First-principles data

compound & theory & remark & result \\
\hline
a single Ru adatom on bare GaN(10-10) & DFT (PBEsol) & the same calculation in r2SCAN+rVV10 missed its lab check on barriers & surface migration energy by the hopping mechanism, easiest direction 0.425 eV; second-lowest directional hopping barrier for surface diffusion 1.406 eV \\
single Ti atom adsorbed on graphene & DFT (PBEsol) & the same calculation in r2SCAN+rVV10 missed its lab check on barriers & surface migration energy by the hopping mechanism, easiest direction 0.631 eV \\
single Cu adatom on Cu(110) under 1.5% biaxial compressive strain & r2SCAN+rVV10 & not checked against measurements & surface migration energy by the hopping mechanism, easiest direction 0.329 eV; second-lowest directional hopping barrier for surface diffusion 1.303 eV; adatom–substrate atom exchange barrier 0.331 eV \\
single ruthenium adatom on ruthenium (0001) with indium on a quarter of the top-layer lattice sites & r2SCAN+rVV10 & not checked against measurements; the slab's magnetism may be an artefact; the added element's arrangement is assumed & surface migration energy by the hopping mechanism, easiest direction 1.223 eV \\